Formula & Space group & Functional & Remark & Resistivity ρ at 300 K [μΩ-cm] \\
\hline
Ga1 Sr1 Y1 & P4/nmm & DFT-PBEsol & doubtful & 84 \\